Task: estimate the DFT (r2SCAN) result for CoSiZn2 [P2_1, no. 4].
Answer: average volume per atom 12.3 Å³ per atom